formula, case, functional, remark, bond length Ru-O [Å], shortest bond length Ru-Ru [Å], longest bond length Ru-Ru [Å], bond length Ru-O (to the adsorbate) [Å]
"Ru(0001), with a quarter layer of O in hcp hollows (2×2)", "surface Ru atom (bonded to O and 9 Ru, and to O of the adsorbate; 1.1 Å below the adsorbate-free surface's top heavy atom) beside adsorbed atomic O, coverage 0.99 per nm²", r2SCAN+rVV10, a bond of the surface opens, 2.01, 2.60, 2.85, 2.03